A neutral Hf vacancy (next to 2 C and 4 N) in orthorhombic Hf$_3$TaC$_2$N$_2$ (#65) (supercell size: 32 atoms) was studied in DFT (LDA), where its density of electronic states g(E) within roughly 0.4 eV on either side of the Fermi level equals 0.231 states/eV per atom.

tetragonal PdGa$_4$Al (#140) was studied in DFT-PBEsol (remark: doubtful), where its density of electronic states g(E) within roughly 0.4 eV on either side of the Fermi level equals 0.264 states/eV per atom.

Within DFT-HSE06, a neutral Sc vacancy (next to 3 As and 3 Sb) in monoclinic Sc$_6$Sb$_2$As$_3$Te (#12) (supercell size: 36 atoms) is found to have a density of electronic states g(E) within roughly 0.4 eV on either side of the Fermi level of 0.173 states/eV per atom.

Within SCAN+rVV10, a Ge-on-C substitution in hexagonal YMnC$_2$ (#194) (1-in-16 replacement) is found to have a density of electronic states g(E) within roughly 0.4 eV on either side of the Fermi level of 0.349 states/eV per atom, a near-E$_F$ spin polarization of 12.56 %, a total spin moment per cell of 20.13 μB and a max. atomic spin moment m$_s$ of 3.040 μB.

Within BEEF-vdW, a Pd-on-Pt substitution (site 1 of 5) in tetragonal Pt$_{12}$InSn$_3$ (#123) (1-in-24 replacement) is found to have a density of electronic states g(E) within roughly 0.4 eV on either side of the Fermi level of 0.451 states/eV per atom.

A neutral Cu vacancy in cubic Cu$_3$AsS$_4$ (#215) (supercell size: 32 atoms) was studied in BEEF-vdW, where its density of electronic states g(E) within roughly 0.4 eV on either side of the Fermi level equals 0.461 states/eV per atom.

Si substituting for Al in Pt3Al (I4/mcm) (1 in 8) was studied in DFT-PBEsol, where its density of electronic states g(E) within roughly 0.4 eV on either side of the Fermi level equals 0.478 states/eV per atom.

A neutral Au vacancy (site 2 of 7) in triclinic SrPtAu$_{11}$ (#2) (supercell size: 26 atoms) was studied in DFT-PBEsol, where its density of electronic states g(E) within roughly 0.4 eV on either side of the Fermi level equals 0.339 states/eV per atom.

A neutral Ta vacancy in trigonal HfZr$_2$TaN$_4$ (#156) (supercell size: 32 atoms) was studied in DFT-r2SCAN, where its density of electronic states g(E) within roughly 0.4 eV on either side of the Fermi level equals 0.299 states/eV per atom.

Within optPBE-vdW, a neutral Zn vacancy in tetragonal Ti$_2$ZnSn (#123) (supercell size: 32 atoms) is found to have a density of electronic states g(E) within roughly 0.4 eV on either side of the Fermi level of 0.878 states/eV per atom.

Within BEEF-vdW, W3ReS4Se4 (Pmm2) is found to have a density of electronic states g(E) within roughly 0.4 eV on either side of the Fermi level of 0.227 states/eV per atom, a near-E$_F$ spin polarization of 5.65 % and a max. atomic spin moment m$_s$ of 0.251 μB.

A neutral Ir-on-Sc antisite (site 2 of 3) in Sc5Ir6Sn (C2/m) (24-atom cell) was studied in DFT-r2SCAN, where its density of electronic states g(E) within roughly 0.4 eV on either side of the Fermi level equals 0.424 states/eV per atom.

Within HISS, orthorhombic Ta$_5$Rh (#65) is found to have a density of electronic states g(E) within roughly 0.4 eV on either side of the Fermi level of 0.559 states/eV per atom.

Zn substituting for Pd (site 4 of 4) in Pd9GaSn2 (P4/mmm) (11.1% Zn) was studied in DFT-r2SCAN, where its density of electronic states g(E) within roughly 0.4 eV on either side of the Fermi level equals 0.283 states/eV per atom.

A Ni-on-Cu substitution (site 3 of 5) in tetragonal RhPt$_3$Cu$_{12}$ (#123) (8.33% Ni doping) was studied in DFT-r2SCAN, where its density of electronic states g(E) within roughly 0.4 eV on either side of the Fermi level equals 0.714 states/eV per atom.

Within DFT-HSE06, Cd2Sn2SeS2Te (P4mm) is found to have a density of electronic states g(E) within roughly 0.4 eV on either side of the Fermi level of 0.090 states/eV per atom.

An In-on-Fe substitution in cubic FeCo$_2$Ga (#225) (1-in-8 replacement) was studied in r²SCAN+rVV10, where its density of electronic states g(E) within roughly 0.4 eV on either side of the Fermi level equals 0.528 states/eV per atom, its near-E$_F$ spin polarization equals -25.61 %, its total spin moment per cell equals 37.03 μB and its max. atomic spin moment m$_s$ equals 2.981 μB.

S substituting for Se (4-fold site) in BaMgCuSe3 (Cmcm) (1 in 18) was studied in optB88-vdW, where its density of electronic states g(E) within roughly 0.4 eV on either side of the Fermi level equals 0.655 states/eV per atom.

Within DFT (LDA), Ga substituting for In (11-fold site) in Ni4Ag3In3 (P-3m1) (1 in 9) is found to have a density of electronic states g(E) within roughly 0.4 eV on either side of the Fermi level of 0.582 states/eV per atom.

Within DFT-HSE06, a Si-on-Sb substitution (site 3 of 3) in triclinic In$_6$AsSb$_5$ (#2) (1-in-10 replacement) is found to have a density of electronic states g(E) within roughly 0.4 eV on either side of the Fermi level of 0.479 states/eV per atom.

rock-salt CdO was studied in r²SCAN-L, where its density of electronic states g(E) within roughly 0.4 eV on either side of the Fermi level equals 0.287 states/eV per atom.

Within DFT-PBEsol, a Zn-on-Co substitution in tetragonal ZrCo$_2$BSi (#107) (1-in-10 replacement) is found to have a density of electronic states g(E) within roughly 0.4 eV on either side of the Fermi level of 0.575 states/eV per atom.

Within r²SCAN+SOC, a neutral Pd vacancy (site 2 of 5) in tetragonal Y$_3$TaPd$_{12}$ (#123) (supercell size: 32 atoms) is found to have a density of electronic states g(E) within roughly 0.4 eV on either side of the Fermi level of 0.256 states/eV per atom.

tetragonal Ga$_4$Fe$_4$N (#139) was studied in OFR2, where its density of electronic states g(E) within roughly 0.4 eV on either side of the Fermi level equals 0.820 states/eV per atom, its near-E$_F$ spin polarization equals -34.16 % and its max. atomic spin moment m$_s$ equals 1.806 μB.

Pt2Si (P31m) was studied in DFT-r2SCAN, where its density of electronic states g(E) within roughly 0.4 eV on either side of the Fermi level equals 0.198 states/eV per atom.

Within DFT-HSE06, Pt substituting for Cu in MgYCu4 (F-43m) (1 in 16) is found to have a density of electronic states g(E) within roughly 0.4 eV on either side of the Fermi level of 0.383 states/eV per atom.

A Ni-on-Pt substitution (site 2 of 4) in tetragonal Ti$_2$Pt$_9$Pd (#123) (1-in-18 replacement) was studied in DFT-HSE06, where its density of electronic states g(E) within roughly 0.4 eV on either side of the Fermi level equals 0.543 states/eV per atom.

A Ca-on-Ba substitution in tetragonal Ba$_2$SrAu (#123) (1-in-16 replacement) was studied in DFT-HSE06, where its density of electronic states g(E) within roughly 0.4 eV on either side of the Fermi level equals 0.884 states/eV per atom.

orthorhombic Ti$_2$Co$_3$NiGe$_4$ (#21) was studied in DFT-HSE06, where its density of electronic states g(E) within roughly 0.4 eV on either side of the Fermi level equals 0.442 states/eV per atom.

tetragonal NbNi$_2$Si$_2$ (#139) was studied in TM, where its density of electronic states g(E) within roughly 0.4 eV on either side of the Fermi level equals 0.569 states/eV per atom.

Within HSE12s, a neutral Al antisite on the Nb site in trigonal NbWAlC (#164) (supercell size: 32 atoms) is found to have a density of electronic states g(E) within roughly 0.4 eV on either side of the Fermi level of 0.320 states/eV per atom.

A Cu-on-Mo substitution in beta-Mn-type Mo$_3$Al$_2$C (1-in-12 replacement) was studied in DFT-PBEsol, where its density of electronic states g(E) within roughly 0.4 eV on either side of the Fermi level equals 0.559 states/eV per atom.